[ωB97M-V/C-PCM//B3LYP-D4] aqueous cleavage of the Sn-O bond of Sn(OH)3-OIn(OH)2(H2O) (a cluster model of an oxide of In, Ga, Zn or Sn, such as IGZO or ITO) by HF with H3O⁺, 3 more waters included explicitly, 1 mol dm⁻³ etchant with its components already associated, metal first takes up the new ligand (remark: this method missed its lab check; includes the metal's uptake of water; the metal may hold too few waters; forms with a further bridge, which can be much lower, were left out): G_rel of the 1st intermediate (intact bond, new metal-bound group other than H2O, T = 25 °C, referenced to separated reactants) = -193.2 kJ mol⁻¹, relative free energy of the bond-intact second intermediate bearing a new non-aqua ligand on the metal (25 °C, sum of isolated reactants set to zero) = -140.3 kJ mol⁻¹, Gibbs free energy of TS3 (Sn-O bond cleavage) relative to the separated reactants at 25 °C = -146.1 kJ mol⁻¹, relative Gibbs energy of the post-reaction complex (25 °C, separated reactants as zero) = -181.4 kJ mol⁻¹
[LC-ωPBE-D3(BJ)/SMD//B3LYP-D4] splitting of the silicon model compound SiHF2-SiH3 at the Si-Si bond by the NH2O⁻ anion in water, 1 M etchant, 3 more waters treated explicitly, associative channel (remark: this method missed its lab check): Gibbs free energy of the first intermediate (adduct) relative to the separated reactants at 25 °C = -60.5 kJ mol⁻¹, ΔG(separated reactants → adduct Int2) at 25 °C = -9.1 kJ mol⁻¹, Gibbs energy of the third reaction intermediate (adduct) minus the summed Gibbs energies of the individual reactants at 25 °C = -31.6 kJ mol⁻¹, Gibbs energy of the fourth transition state relative to the separated reactants (Si-Si breaks, 25 °C) = -7.6 kJ/mol, Gibbs energy of the fourth intermediate relative to the separated reactants, with the bond broken and a new group on the center, 25 °C = -40.8 kJ mol⁻¹, G(TS5) − G(separated reactants) for H transfer at 25 °C = -40.9 kJ mol⁻¹
[ωB97M-V/SMD//B3LYP-D4] aqueous cleavage of the Ga-O bond of Ga(OH)2(H2O)-OSn(OH)3 (a cluster model of an oxide of In, Ga, Zn or Sn, such as IGZO or ITO) by HF2⁻, 3 extra explicit H2O, [etchant] = 1 M, incoming ligand coordinates to the metal first (remark: this method missed its lab check; includes the metal's uptake of water; the metal may hold too few waters; forms with a further bridge, which can be much lower, were left out): G_rel of the 1st intermediate (intact bond, new metal-bound group other than H2O, T = 25 °C, referenced to separated reactants) = -88.7 kJ mol⁻¹, ΔG_TS2 (Ga-F bond forming + H transfer, T = 25 °C, relative to the free reactants) = -82.9 kJ mol⁻¹, relative free energy of the bond-intact second intermediate bearing a new non-aqua ligand on the metal (25 °C, sum of isolated reactants set to zero) = -113.4 kJ mol⁻¹, Gibbs free energy of TS3 (Ga-O bond cleavage) relative to the separated reactants at 25 °C = -77.0 kJ mol⁻¹
[ωB97M-V/C-PCM//B3LYP-D4] aqueous oxidation of the Si-H bond of Si(SiH3)(CH3)(OH)-H (a cluster model of silicon with carbon) by peracetic acid, 3 extra explicit H2O, [etchant] = 1 M, multistep oxidation pathway (remark: this method missed its lab check): Gibbs free energy of the first intermediate (adduct) relative to the separated reactants at 25 °C = 97.7 kJ mol⁻¹, ΔG(separated reactants → adduct Int2) at 25 °C = 43.3 kJ mol⁻¹, Gibbs energy of the third transition state relative to the separated reactants (H-O forms, Si-H breaks, O-O breaks and H transfer, 25 °C) = 115.0 kJ/mol
[r2SCAN-D4/SMD//B3LYP-D4] aqueous cleavage of the Hf-O bond of Hf(OH)3-OHf(OH)3 (a cluster model of HfO2) by oxalic acid, 3 extra explicit H2O, [etchant] = 1 M, incoming ligand coordinates to the metal first (remark: this method missed its lab check; includes the metal's uptake of water; the metal may hold too few waters; forms with a further bridge, which can be much lower, were left out): G_rel of the 1st intermediate (intact bond, new metal-bound group other than H2O, T = 25 °C, referenced to separated reactants) = -145.5 kJ mol⁻¹, free energy of the second transition state (formation of the Hf–O bond) relative to the isolated reactants at 25 °C = -116.4 kJ mol⁻¹, relative free energy of the bond-intact second intermediate bearing a new non-aqua ligand on the metal (25 °C, sum of isolated reactants set to zero) = -171.3 kJ mol⁻¹, Gibbs free energy of TS3 (Hf-O bond cleavage) relative to the separated reactants at 25 °C = -123.1 kJ mol⁻¹, relative Gibbs energy of the post-reaction complex (25 °C, separated reactants as zero) = -155.8 kJ mol⁻¹